Simulation summary

Crystal, Case, Method, Remark, Result
Si–O bond scission by the F⁻ ion in water for the SiH2(OH)–OSiH3 cluster model of hydrogen silsesquioxane (HSQ), "associative attack at 1 molar etchant, with 3 more water molecules included explicitly", ωB97M-V/C-PCM//B3LYP-D4, "this method missed its lab check; rough, as its top isn't a saddle", Δ‡G at 25 °C (greatest increase from the reactants or any preceding local minimum) 56.8 kJ/mol; log10 of the per-bond transition state theory rate in s⁻¹ at 25 °C in 1 M etchant 2.8
amorphous Ga-Zn oxide (Ga:Zn = 1:2), "Ga atom (neighbours O at 1.80, 1.84 and 1.87 Å; nearest metal Zn at 2.89 Å; 1.73 Å from the defect) with the most spin in its sphere at an O vacancy (charge +1; the missing O was bonded to 2 Ga and 1 Zn; nearest metals Ga at 1.7 Å, Zn at 1.9 Å, Zn at 2.5 Å, Ga at 3.2 Å and Zn at 3.6 Å)", LAK on r²SCAN geometries, not checked against measurements; a learned potential made the glass; the isotropic part lacks core polarization; this form is never the stable one in HSE06, ⁶⁹Ga Fermi-contact hyperfine constant 1407 MHz; ⁶⁹Ga hyperfine tensor principal component with the smallest absolute value 1339 MHz; principal ⁶⁹Ga HFCC (middle in magnitude) 1339 MHz; largest-magnitude principal value of the ⁶⁹Ga hyperfine tensor 1542 MHz
α-cristobalite SiO2(101) at a single-silanol coverage of 4.9 groups/nm², "etch step (*O)3SiF + H2S(g) → (*O)2SiF(SH) + *OH (H2S breaking the Si-O back bond), 1.63 nm² surface cell", transition-state theory on HSE06-D3(BJ)//r²SCAN+rVV10 with a ωB97M-V cluster correction, r2SCAN+rVV10 missed its lab check on barriers, "log10(r/s⁻¹) for barrier crossing per vacant site from the gas at 1 Torr and 25 °C -25.3; log10(r/s⁻¹) for barrier crossing per vacant site from the gas at 1 Torr and 250 °C -13.7; log10(r/s⁻¹) for barrier crossing per vacant site from the gas at 1 Torr and 600 °C -7.3; log10 of the forward rate constant (s⁻¹) at 25 °C, starting from the adsorbed reactant -22.8; log10 of the forward rate constant (s⁻¹) at 250 °C, starting from the adsorbed reactant -8.1; log10 of the forward rate constant (s⁻¹) at 600 °C, starting from the adsorbed reactant -0.3"
Er-substituted anatase TiO2 with 2 Er on the Ti sublattice and 1 vacancy on the O sublattice per 12 f.u., "minimum-energy configuration among those examined, symmetry P1, at zero applied stress, ideal anatase axes ordered a ≤ b", PBEsol, not checked against measurements; includes local shifts around the defects, average Ti polar off-centering along a 0.013 Å; mean polar off-centring of titanium along the b axis 0.012 Å; c component of the average Ti polar displacement 0.006 Å